Computed values

| Formula | Space group | Case | Theory | Remark | Result | experiment |
|---|---|---|---|---|---|---|
| orthorhombic BeMg11O36Zn24 | #42 | - | r²SCANh | - | atomic volume 11.6 Å³ per atom | - |
| tetragonal Li12Na3O16RbSi4 | #87 | - | r²SCAN | - | calculated smallest direct gap 5.68 eV | - |
| ternary skutterudite Rh2Ge3S3 | R-3 | - | G0W0 with spin-orbit coupling | - | calculated E_gap 1.17 eV | - |
| Fe5SiB2 | I4/mcm | (001) surface | RPBE | - | adsorption energy of atomic hydrogen at the GGA-RPBE level -0.23 eV; adsorption energy of atomic sulfur at the GGA-RPBE level -2.02 eV; hydrogen adsorption energy minus sulfur adsorption energy calculated with the RPBE functional 1.79 eV | - |
| tetragonal perovskite HfO3Sr | - | - | r²SCAN | - | D_calc 7.63 g/cm³; formation energy with respect to competing phases 7 meV atom⁻¹; crystal binding energy relative to isolated atoms 6.98 eV atom⁻¹ | HfO3Sr (perovskite): density = 7.74 g/cm³ (from unit-cell volume) |
| Ni2GeSi | P21/m | interstitial F | r²SCAN | with the framework broken | binding energy (BE) of one additional F atom 0.13 eV | - |
| Ca3AsP2 | P-62m | (10-11) surface | r²SCAN | - | specific surface energy 0.87 J/m^2 | - |
| orthorhombic CW2 | #60 | dilute solid solution of silicon | r²SCAN | - | silicon heat of solution 2.19 eV; solution enthalpy ΔH_sol of Si at the solid solubility limit 2.66 eV; ΔV_rel(Si) -2.5 Å3 | - |
| rhombohedral Bi2S2Se | #166 | - | HSE06 | - | calculated smallest direct gap 1.35 eV; calculated Eg^SOC 0.61 eV | - |
| monoclinic CdS3Zn2 | #9 | - | r²SCAN | - | atomic volume 21.3 Å³ per atom | - |
| triclinic AsCaP2 | #2 | - | r²SCAN | - | D_calc 3.44 g/cm³; formation energy with respect to competing phases 39 meV atom⁻¹; crystal binding energy relative to isolated atoms 3.62 eV atom⁻¹; DOS at EF 0.02 per eV per atom | - |
| CuV5O12 | C2/m | (100) surface, on: cation | r²SCAN+U | - | cation-site H2O adsorption energy -0.65 eV; cation-site NH3 adsorption energy -0.89 eV; relative energy of adsorption ΔEad(H2O) − ΔEad(NH3) at a surface metal or metalloid ion 0.24 eV | - |
| (110) tetragonal NiO6TeTi surface | #102 | - | r²SCAN+U | - | specific surface energy 1.09 J/m^2 | - |
| (112) tetragonal B3FeMo4 surface | #140 | - | r²SCAN | - | specific surface energy 3.25 J/m^2 | - |
| 1T-CrSe2 | - | - | r²SCAN | - | atomic volume 20.9 Å³ per atom | - |
| RuSbS | P21/c | - | r²SCAN | - | compression modulus 143 GPa | - |
| monoclinic BrMoO4Pr | #12 | - | HSE06 | 4f moments left out | net spin moment 0.00 Bohr magnetons per atom | - |
| rhombohedral KO2Sm | #166 | - | r²SCAN | - | D_calc 5.38 g/cm³; formation energy with respect to competing phases -130 meV atom⁻¹ | density = 5.43 g/cm³ (α-NaFeO2 type, powder, directly measured, not X-ray density) |
| BaSi7P10 | P1 | - | r²SCAN | - | net spin moment 0.00 Bohr magnetons per atom | - |
| Bi2Se2S | Pnma | Mg on Bi's site | the study of a defect in HSE06 (with r²SCAN+rVV10's lattice and size correction) | - | HSE06 donor charge transition level below the conduction band minimum 0.93 eV; defect acceptor charge transition level (CTL) relative to EV from the HSE06 hybrid functional 0.66 eV; HSE06-calculated depth ΔE of the deepest defect level from the closer of Ec and Ev 0.66 eV | - |
| hexagonal CuKTe | #194 | - | HSE06 | - | calculated smallest direct gap 1.75 eV; calculated Eg^SOC 1.56 eV | - |
| stannite Cu2SiTe4Zn | - | - | r²SCAN | - | calculated smallest direct gap 0.57 eV | band gap = 1.47 eV (stannite, 300 K, direct) |
| (301) tetragonal B2CrTa2 surface | #127 | NSP calculation | r²SCAN+rVV10 | - | specific surface energy 4.24 J/m^2 | - |
| monoclinic Bi24HfSb7Se48 | #8 | - | r²SCAN+rVV10 | - | atomic volume 29.4 Å³ per atom | - |
| TcAl15C8 | P3m1 | - | r²SCAN | - | D_calc 3.17 g/cm³; formation energy with respect to competing phases 306 meV atom⁻¹; crystal binding energy relative to isolated atoms 5.00 eV atom⁻¹; DOS at EF 0.18 per eV per atom | - |
| monoclinic BiSb3Se6 | #11 | - | r²SCAN+rVV10 | - | atomic volume 28.4 Å³ per atom | - |
| monoclinic Ca4Nb2O9 | #14 | - | HSE06 | - | calculated E_gap 5.03 eV | - |
| tetragonal HgMgP4Si2 | #82 | - | r²SCAN+rVV10 | - | elongation of the Wulff shape 1.01; equilibrium morphology flatness 1; dominant facet family's share of the equilibrium crystal shape (ECS) area 46 %; weighted surface energy γ̄ (Wulff shape) 1.00 J/m^2; formation energy of a 5 nm nanoparticle -0.158 eV atom⁻¹; sphericity Ψ of the equilibrium particle shape 0.946 | - |
| (101) tetragonal Ag2GeHgTe4 surface | #82 | - | r²SCAN | - | specific surface energy 0.23 J/m^2 | - |
| LiSr3TaO6 | R-3c | (11-20) surface | r²SCAN | - | specific surface energy 1.07 J/m^2 | - |
| (010) orthorhombic GaNOZn surface | #29 | - | r²SCAN | - | ionization potential 5.61 eV | - |
| TiTa2Fe8Al | R3m | - | r²SCAN | - | net spin moment 1.25 Bohr magnetons per atom | - |